{"compound": "bixbyite indium sesquioxide", "space_group": "No. 206", "system": "copper atom occupying an indium lattice site, charge 0, spin 1, on the In site with 6 O at a mean 2.18 Å, about S6 symmetry, nucleus: In with 6 O at 2.13 to 2.22 Å, 3.3 Å from the atom with the most spin, mean of 6 alike", "method": "DFT-HSE06", "remark": "the isotropic part lacks core polarization", "smallest-magnitude principal value of the ¹¹⁵In hyperfine tensor [MHz]": -31.6, "indium-115 hyperfine tensor eigenvalue with the second-largest absolute value [MHz]": -32.1, "¹¹⁵In HFC tensor principal value of greatest magnitude [MHz]": -32.1}